thiophene adsorbed on TiN(111), with a full layer of O in the places of the next N, 1.08 intact molecules per nm²
functional: r²SCAN+rVV10
remark: an idealized termination
shortest nonbonded distance from S of the adsorbed species to Ti of the substrate surface: 3.99 Å